Si(111):H (1 H per top Si) after H → F exchange at 5.2 sites/nm², recoil ejection of F from the surface, 1.15 nm² slab at 0 K, outermost F with 1 bond to substrate Si, launched at 6.702 eV along the outward normal, single run by r2SCAN molecular dynamics → restoring force on F at 6.86 fs 4.10 eV/Å, restoring force on F at 15.21 fs 3.05 eV/Å, restoring force on F at 24.21 fs 2.29 eV/Å, restoring force on F at 37.71 fs 1.00 eV/Å, restoring force on F at 54.21 fs 0.37 eV/Å, restoring force on F at 72.21 fs 0.26 eV/Å
fluorinated monoclinic ZrO2(001), with 7.5 bridging F per nm², recoil ejection of F from the surface, kick along the outward normal to the F atom, which has 2 F-Zr bonds to the surface and is outermost, 1.07 nm² cell at 0 K, one trajectory after a recoil of 8.43 eV by r2SCAN molecular dynamics (remark: the fragment may still share charge with the slab where its flight was stopped) → restoring force on F at 56.61 fs 0.38 eV/Å